Computed values

According to DFT-r2SCAN, an In atom (neighbours O at 2.05, 2.10, 2.15 and 2.20 Å; H at 2.01 Å; nearest metal Zn at 2.97 Å; 2.01 Å from the defect) at an O vacancy holding one H (charge 0; as H on metal; the missing O was bonded to 1 In and 2 Zn; nearest metals Zn at 1.5 Å, Zn at 2.2 Å, In at 2.3 Å, Ga at 3.0 Å and Zn at 3.4 Å) in amorphous InGaZnO$_4$ with a low mass density of 5.53 g cm⁻³ (remark: a learned potential made the glass; it may ionize in a larger cell; this form is never the stable one in HSE06) has a local s spin magnetization inside the PAW sphere of 0.020 electrons, a spin-up minus spin-down p occupancy of the atom's PAW sphere of 0.023 electrons and a local d spin magnetization in the PAW sphere of 0.008 electrons.

According to r²SCAN+rVV10, the etch step (*Ge)GeF3 + H2O(g) → *GeH + GeF3(OH)(g) (H2O breaking the last Ge-Ge back bond; once the site has reacted with 2 F2) on Ge(110) with a monolayer of F (one on each outermost Ge atom) (lateral cell size: 1.36 nm²) (remark: may include the relief of strain in an etched pit; other bonds change too) has a vibrational zero-point energy of the separated products relative to that of the separated reactants of -0.04 eV.

At the ωB97X-D3(BJ) level, the product complex for the gas-phase ligand-exchange reaction SiF$_2$(CH$_3$)$_2$ + Al(CH$_3$)$_3$ → SiF(CH$_3$)$_3$ + Al(CH$_3$)$_2$F (singlet state) shows a S − ΣS(free reactants) at 298 K, 1 bar of -158.2 J/(mol K), a F–Al bond length (additional bond between the reactants) of 1.97 angstrom, a F-Al MBO (additional reactant–reactant bond) of 0.35 and a net Hirshfeld charge on the first reactant moiety of -0.03 e.

At the HSE06 at r²SCAN's lattice level, the point defect Cl$_\text{As}$ in ZB gallium arsenide (charge 0, C2v symmetry, atom: the defect's Cl, with 4 Ga as neighbours) shows a highest local vibrational mode (LVM) frequency with only this atom allowed to move (64-site supercell, single-k-point sampling) of 209 1/cm.

At the r²SCAN on r²SCAN+rVV10 geometries level, a surface Ti atom (bonded to 4 O and 2 F, and to O of the adsorbate; 1.5 Å below the adsorbate-free surface's top heavy atom) beside intact adsorbed MeOH on fluorinated (110) surface of rutile TiO$_2$ with 5.2 terminal and 5.2 bridging F atoms per nm² (coverage 0.87 × 10¹⁴ cm⁻²) (remark: one of several forms of this termination; the surface is metastable, as it has a lower form) shows a ground-state partial charge on Ti from Bader analysis of 2.36 e.

According to rev-vdW-DF2, the reaction Cu(P(CH3)3)Cp(g) + 1/6 (CH3)3CNH2(g) → Cu(s) + CpH(g) + P(CH3)3(g) + 1/6 CH3CCH(g) + 1/6 HCN(g) (remark: this method missed its lab check, putting depositions too far uphill) has an electronic energy of reaction of 0.55 eV, a ΔG at 200 °C with each gas at 1 bar of -0.33 eV, a ΔG at 300 °C with each gas at 1 bar of -0.49 eV and a ΔG at 400 °C with each gas at 1 bar of -0.65 eV.

At the DFT-HSE06 level, Hf on Al's site next to Ti on Al's site in wurtzite AlN (P63mc) (charge +1, spin 1/2, about Cs symmetry, nucleus: Al with 4 N at 1.86 to 1.89 Å, 3.24 Å from the atom with the most spin, mean of 2 alike) shows a ²⁷Al C$_Q$ of -3.27 MHz, an asymmetry of the EFG tensor of 0.54, a net spin within the atom's Voronoi cell of 0.004 electrons, a site-projected net spin of p character (PAW sphere) of 0.001 electrons and a d-projected spin magnetization within the atom's PAW sphere of 0.001 electrons.

At the DFT-r2SCAN level, Be$_\text{i}$ diffusion in hexagonal hafnium diboride (HfB$_2$) (P6/mmm, #191) (remark: not checked against measurements) shows an in-plane migration barrier, (001) plane of 1.54 eV, an upper-bound activation energy for migration in three dimensions of 1.76 eV, a ΔE (true interstitial − most stable form, on a host atom's site) of 0.37 eV and an interstitial migration energy E$_m$ along a path that never takes a substitutional site of 1.17 eV.

According to DFT-r2SCAN, a Ga atom (neighbours O at 1.84, 1.84, 1.92, 1.94 and 2.10 Å; nearest metal Ga at 2.91 Å; 4.92 Å from the defect) at an O vacancy holding one H (charge 0; as H on metal; the missing O was bonded to 3 Ga; nearest metals Ga at 1.9 Å, Ga at 2.1 Å, Ga at 2.3 Å, Ga at 3.1 Å and Ga at 3.1 Å) in Ga$_2$O$_3$ in the amorphous state (remark: not checked against measurements; a learned potential made the glass; this method's Ga and In couplings were 30 to 70% too small in two measured radicals; the isotropic part lacks core polarization; this form is never the stable one in HSE06) has a ⁶⁹Ga Fermi-contact hyperfine constant of 170 MHz, a smallest-magnitude principal component of the ⁶⁹Ga HFC tensor of 165 MHz, a principal value of A(⁶⁹Ga) with the second-largest magnitude of 165 MHz and a principal ⁶⁹Ga hyperfine coupling constant of largest magnitude of 180 MHz.

At the RPBE level, ordered Al-for-Ga substitution (1 per 8 Ga sites) in gallium nitride (GaN) (P6$_3$mc, #186) (WZ structure, P3m1 Ga$_7$AlN$_8$ cell, charge state q = 0, tension ∥ [0001], other σ$_{ij}$ = 0) shows a true stress σ at a tensile strain of 13.8% of 26.9 GPa and a true stress σ at a tensile strain of 15% of 24.3 GPa.

At the DFT-r2SCAN level, an O atom (bonded to 3 In and 1 Zn; 2.72 Å from the defect) at interstitial H (charge -1; as H on metal; nearest metals In at 1.9 Å, In at 2.0 Å, Zn at 2.7 Å, In at 3.2 Å and In at 3.4 Å) in amorphous In-Zn-O with In:Zn = 5:1 (remark: such values missed their lab check; a learned potential made the glass; usually not the lowest form at this charge) shows an electric quadrupole coupling constant C_Q of the O-17 nucleus of 1.76 MHz and an asymmetry η$_Q$ of the quadrupole coupling tensor of 0.42.

At the r²SCAN molecular dynamics level, a recoil event initiated on the phosphorus sublattice of cubic indium phosphide (InP) (F-43m, #216) (PKA bonded to 4 In, 144-atom supercell, T = 0 K, recoil about 3° off [110] and 33° from the direction to a bonded neighbor, impact parameter 0.2 Å with the P atom 4.2 Å ahead) (remark: not checked against measurements) shows an excess energy of the relaxed damaged cell over the undamaged cell following a recoil of 17.2 eV of 5.38 eV.